DFT results

At the r2SCAN+U level, VK2F6 (C2/m, No. 12) shows an electron m* (∥ b) of 9.3 mₑ.